DFT results

Al_5 on bare CoSi₂(111) terminated by a Si-Co-Si trilayer, lowest flat-lying form by r2SCAN+rVV10 (remark: the flat form isn't level) -> shortest Al-Al distance within the cluster 2.59 Å, shortest distance to a surface Si atom 2.45 Å, net Bader charge on the cluster 4.85 e, net Hirshfeld spin moment on the cluster 0.0 μB, adhesion energy against the free cluster frozen in this shape (positive if bound) 13.22 eV
Al_6 on ML 1T-SnS₂, lowest flat-lying form by r2SCAN+rVV10 (remark: the flat form isn't level) -> shortest Al-Al distance within the cluster 2.54 Å, shortest distance to a surface S atom 2.32 Å, net Hirshfeld spin moment on the cluster 0.0 μB, adhesion energy against the free cluster frozen in this shape (positive if bound) 7.15 eV